First-principles data

- ordered GaSe₀.₆₂₅S₀.₃₇₅ in Cm: PBE+D3(BJ) cell volume per atom 23 Å^3/atom